Calculated properties

compound & space group & theory & result \\
\hline
Li$_8$MnO$_6$ (lithium manganese oxide) & R$\bar{3}$ & r2SCAN+U & magnetisation 0.29 T \\
intermetallic Mg$_2$AuZn & P2$_1$/m & r2SCAN & interband ε2 (0.5 eV) 83; interband ε2 (0.75 eV) 59; interband ε2 (1 eV) 41; interband ε2 (1.25 eV) 36; interband ε2 (1.5 eV) 24; interband ε2 (2 eV) 18 \\
PtSeS & P2$_1$/m & r2SCAN+rVV10 & calculated least direct gap 0.74 eV; calculated band gap with spin-orbit coupling 0.39 eV \\
Y$_3$Al$_2$Ge$_4$ (yttrium aluminum germanide) & C2/m & r2SCAN & electrons per atom (filled shells, Y 4d) 2.1; band centre from the Fermi level (filled shells, Y 4d) -2.82 eV; electrons per atom (filled shells, Al 3p) 2.0; band centre from the Fermi level (filled shells, Al 3p) -4.80 eV; electrons per atom (filled shells, Ge 4s) 1.3; band centre from the Fermi level (filled shells, Ge 4s) -8.89 eV \\